First-principles data

compound  method  remark  result
Os3Mo on amorphous HfO2  r²SCAN with HSE06 band edges  a learned potential made the glass; doubtful  hole barrier 3.66 eV
Bi₂GeTe₄ (0001) with a La₃TaO₇ (110) overlayer  r²SCAN+rVV10  -  work of separation 0.325 J/m²; shortest distance across 2.82 Å; interface dipole -0.420 eV
(Gd,P)Ox-inserted amorphous SiO₂/HfO₂ (inserted cations: 75% Gd, 25% P)  r2SCAN  a learned potential made the glass  threshold shift -0.427 V; added thickness 2.97 Å; energy per cation from its crystalline oxide -0.466 eV
CaH₂ (011) with a RuAl₂ (111) overlayer  r²SCAN+rVV10  -  work of separation 1.54 J/m²; shortest distance across 1.70 Å; interface dipole 1.62 eV
Pm-3m TlBr(110) on 4H SiC(11-20)  r²SCAN+rVV10 with HSE06 band edges  -  valence offset (film less substrate) -0.00513 eV; conduction offset (film less substrate) -1.30 eV
Br in Pt at 650 K  r2SCAN  -  segregation energy at the deepest site -1.49 eV; volume added per dissolved atom 5.98 Å³
I-42d AgGaSe2(101) on Cmce Ba2PdF6(100)  r²SCAN+rVV10  -  work of separation 0.656 J/m²; shortest distance across 1.93 Å; interface dipole 1.16 eV
orthorhombic BaTiO₃ (010) grown on InGaO₃ (112̄0)  r²SCAN+rVV10 with HSE06 band edges  -  valence offset (film less substrate) 0.474 eV; conduction offset (film less substrate) 0.692 eV